Calculated properties

PdAgNaSe₂ (Cmc2₁) | r²SCAN+rVV10 | K0: 55 GPa